First-principles data

compound  case  method  remark  ¹⁷O quadrupole coupling constant (C_Q) [MHz]  quadrupolar asymmetry parameter ηQ
amorphous phase of In-Ga-Zn-O with 3:1:2 cation stoichiometry  O atom (bonded to 2 In and 2 Zn; 3.08 Å from the defect) at interstitial H (charge -1; as H on metal; nearest metals Zn at 1.7 Å, In at 1.9 Å, In at 2.2 Å, In at 2.8 Å and In at 3.2 Å)  r²SCAN  such values missed their lab check; a learned potential made the glass; usually not the lowest form at this charge  1.75  0.31